{"compound": "Al2AsGa3N4", "space_group": "R3m", "method": "OFR2", "remark": "doubtful", "electronic density of states near the Fermi level (within about 0.2 eV) [states/eV per atom]": 0.138}
{"compound": "WPtAu", "space_group": "I4mm", "system": "on the lattice of WPtNi", "method": "HSE", "electronic density of states near the Fermi level (within about 0.2 eV) [states/eV per atom]": 0.356, "average Fermi velocity [10⁵ m/s]": 7.656}